DFT results

InSbSeTe2 in R3m by rev-vdW-DF2 → volume 30.1 Å³/atom
Fr2CuCl5 in P4/mmm by MS2 (remark: doubtful: the average over energy may be far from the value at the Fermi level itself, and can even change the other way) → density of states within about 0.2 eV of the Fermi level 0.341 states/eV per atom